First-principles data

Cs3RbHg2Cl8 (space group P-3m1) by r²SCAN+rVV10 → n-type DOS effective mass 0.62 m₀, effective density of states at the conduction band edge at 300 K 1.2e+19 per cm³, energy separation between the two lowest conduction bands 0.52 eV, hole effective mass 4.3 m₀, m*_DOS,h 6.6 m₀, effective density of states in the valence band at 300 K 4.3e+20 per cm³
SrSb2Te4 (space group Cmcm) by r²SCAN+rVV10 → n-type DOS effective mass 0.27 m₀, effective density of states at the conduction band edge at 300 K 3.4e+18 per cm³, energy separation between the two lowest conduction bands 0.00 eV, hole effective mass 0.31 m₀, m*_DOS,h 0.62 m₀, effective density of states in the valence band at 300 K 1.2e+19 per cm³
K2Cu2USe4 (space group C2/m) by r²SCAN+rVV10 → n-type DOS effective mass 8.0 m₀, effective density of states at the conduction band edge at 300 K 5.6e+20 per cm³, energy offset of the next same-spin conduction band 0.17 eV, hole effective mass 1.6 m₀, m*_DOS,h 4.0 m₀, effective density of states in the valence band at 300 K 2e+20 per cm³
CuIn3Se5 (space group P1) by r²SCAN+rVV10 → n-type DOS effective mass 0.10 m₀, effective density of states at the conduction band edge at 300 K 8.4e+17 per cm³, energy separation between the two lowest conduction bands 2.40 eV, hole effective mass 0.83 m₀, m*_DOS,h 1.3 m₀, effective density of states in the valence band at 300 K 3.7e+19 per cm³
Na2LiGdBr6 (space group R3) by r²SCAN+rVV10 → n-type DOS effective mass 33 m₀, effective density of states at the conduction band edge at 300 K 4.7e+21 per cm³, energy offset of the next same-spin conduction band 0.04 eV, opposite-spin CB edge relative to the overall CB minimum 1.10 eV, hole effective mass 2.2 m₀, m*_DOS,h 1.6 m₀
LaHTe (space group P-6m2) by r²SCAN → n-type DOS effective mass 0.37 m₀, effective density of states at the conduction band edge at 300 K 5.7e+18 per cm³, energy separation between the two lowest conduction bands 1.16 eV, hole effective mass 0.63 m₀, m*_DOS,h 0.80 m₀, effective density of states in the valence band at 300 K 1.8e+19 per cm³
KSr2SbBr8 (space group P2/m) by r²SCAN+rVV10 → n-type DOS effective mass 2.3 m₀, effective density of states at the conduction band edge at 300 K 8.7e+19 per cm³, energy separation between the two lowest conduction bands 0.51 eV, hole effective mass 1.6 m₀, m*_DOS,h 1.9 m₀, effective density of states in the valence band at 300 K 6.3e+19 per cm³
TlSrNpBr6 (space group P-31c) by r²SCAN+rVV10 → n-type DOS effective mass 15 m₀, effective density of states at the conduction band edge at 300 K 1.5e+21 per cm³, energy offset of the next same-spin conduction band 0.00 eV, m*_DOS,h 16 m₀, effective density of states in the valence band at 300 K 1.6e+21 per cm³, splitting between the top valence band and the next same-spin band 0.00 eV
SrCeAs2 (space group P63/mmc) by r²SCAN+rVV10 → n-type DOS effective mass 22 m₀, effective density of states at the conduction band edge at 300 K 2.5e+21 per cm³, energy separation between the two lowest conduction bands 0.00 eV, hole effective mass 1.4 m₀, m*_DOS,h 5.6 m₀, effective density of states in the valence band at 300 K 3.3e+20 per cm³
KPuSn2Cl8 (space group P-1) by r²SCAN+rVV10 → n-type DOS effective mass 8.4 m₀, effective density of states at the conduction band edge at 300 K 6.1e+20 per cm³, energy offset of the next same-spin conduction band 0.01 eV, opposite-spin CB edge relative to the overall CB minimum 1.53 eV, m*_DOS,h 20 m₀, effective density of states in the valence band at 300 K 2.3e+21 per cm³
C16H28Cl2N4NiO8 (space group P-1) by r²SCAN+rVV10 → n-type DOS effective mass 17 m₀, effective density of states at the conduction band edge at 300 K 1.7e+21 per cm³, energy separation between the two lowest conduction bands 0.42 eV, m*_DOS,h 23 m₀, effective density of states in the valence band at 300 K 2.8e+21 per cm³, energy separation ΔE to the next valence band 0.35 eV
SrAgP3O9 (space group P-1) by r²SCAN → n-type DOS effective mass 0.62 m₀, effective density of states at the conduction band edge at 300 K 1.2e+19 per cm³, energy separation between the two lowest conduction bands 2.12 eV, hole effective mass 11 m₀, m*_DOS,h 7.8 m₀, effective density of states in the valence band at 300 K 5.5e+20 per cm³
RbNaGe2As2 (space group P3m1) by r²SCAN+rVV10 → n-type DOS effective mass 1.0 m₀, effective density of states at the conduction band edge at 300 K 2.6e+19 per cm³, energy separation between the two lowest conduction bands 0.57 eV, hole effective mass 0.32 m₀, m*_DOS,h 1.1 m₀, effective density of states in the valence band at 300 K 3e+19 per cm³
GaVF4 (space group C2/c) by r²SCAN+U → n-type DOS effective mass 13 m₀, effective density of states at the conduction band edge at 300 K 1.2e+21 per cm³, energy offset of the next same-spin conduction band 0.00 eV, opposite-spin CB edge relative to the overall CB minimum 1.31 eV, hole effective mass 5.8 m₀, m*_DOS,h 5.4 m₀
TiO(SO4)·H2O (space group P212121) by r²SCAN → n-type DOS effective mass 8.3 m₀, effective density of states at the conduction band edge at 300 K 6e+20 per cm³, energy separation between the two lowest conduction bands 0.00 eV, hole effective mass 2.2 m₀, m*_DOS,h 6.4 m₀, effective density of states in the valence band at 300 K 4e+20 per cm³
BaCoCr2O8 (space group C2/m) by r²SCAN+U → n-type DOS effective mass 1.2 m₀, effective density of states at the conduction band edge at 300 K 3.5e+19 per cm³, energy offset of the next same-spin conduction band 0.38 eV, opposite-spin CB edge relative to the overall CB minimum 0.33 eV, hole effective mass 3.0 m₀, m*_DOS,h 2.1 m₀